Within hybrid DFT (HSE06), TaNbAsSb [Imm2] is found to have a mean density of states in a window of roughly ±0.4 eV centred on E_F of 0.222 states/eV per atom.

Within DFT (r2SCAN), Ti3Ta3C2N4 [P3m1] (cell parameters taken from Ti3V3C2N4) is found to have a mean density of states in a window of roughly ±0.4 eV centred on E_F of 0.314 states/eV per atom.